Computed values

- reaction Ru(chd)(CO)3(g) → Ru(s) + chd(g) + 3 CO(g), chd: 1,3-cyclohexadiene: ωB97M-V with measured sublimation enthalpies (remark: this method missed its lab check) ΔH(298 K) of reaction 1.26 eV
- the reaction Mo(PF3)6(g) + 6 (CH3)2NNH2(g) → Mo(s) + 12 HCN(g) + 6 PH3(g) + 18 HF(g): ωB97M-V with measured sublimation enthalpies (remark: this method missed its lab check) ΔH(298 K) of reaction 24.50 eV
- reaction Rh(EtCp)(CO)2(g) + 5/4 O2(g) → Rh(s) + cyclo[C(CHCH3)CHCHCHCH](g) + 2 CO2(g) + 1/2 H2O(g): ωB97M-V with measured sublimation enthalpies (remark: this method missed its lab check) ΔH(298 K) of reaction -5.57 eV
- reaction 4/3 AlH3(N(CH3)3)(g) + 1/2 [RhCl(CO)2]2(g) → RhAl(s) + 1/3 AlCl3(g) + 4/3 N(CH3)3(g) + 2 CO(g) + 2 H2(g): ωB97M-V with measured sublimation enthalpies and rev-vdW-DF2's formation energy of the solid (remark: this method missed its lab check) ΔH(298 K) of reaction -2.43 eV
- the reaction IrCp(CO)2(g) + 1/2 CH3CH2OH(g) → Ir(s) + CpH(g) + 1/2 CH3CHO(g) + 2 CO(g): ωB97M-V with measured sublimation enthalpies (remark: this method missed its lab check) ΔH(298 K) of reaction 1.08 eV
- reaction 3 Mo(N(CH3)2)4(g) + SiCl4(g) → Mo3Si(s) + 12 CH3NCH2(g) + 4 H2(g) + 4 HCl(g): ωB97M-V with measured sublimation enthalpies and rev-vdW-DF2's formation energy of the solid (remark: this method missed its lab check) ΔH(298 K) of reaction 7.45 eV
- the reaction Ti(C6H6)2(g) + 3 SiH3Cl(g) → TiSi2(s) + 2 C6H6(g) + SiHCl3(g) + 4 H2(g): CCSD(T) with measured sublimation enthalpies and rev-vdW-DF2's formation energy of the solid ΔH(298 K) of reaction -2.21 eV
- reaction 2 MoOCl4(g) + 7/2 SiH4(g) → MoSi2(s) + MoO2Cl2(g) + 3/2 SiCl4(g) + 7 H2(g): ωB97M-V with measured sublimation enthalpies and rev-vdW-DF2's formation energy of the solid (remark: this method missed its lab check) ΔH(298 K) of reaction -7.87 eV